According to LAK on r2SCAN geometries, a Ga atom (bonded to 4 O; 3.12 Å from the defect) at interstitial H (charge -1; as H on metal; nearest metals Ga at 1.6 Å, Zn at 1.7 Å, Ga at 3.1 Å, Ga at 3.1 Å and Ga at 3.1 Å) in reduced-density amorphous InGaZnO4 (ρ = 5.53 g cm⁻³) (remark: such values missed their lab check; a learned potential made the glass; usually not the lowest form at this charge) has a ⁷¹Ga NMR quadrupolar coupling parameter C_Q of -19.2 MHz.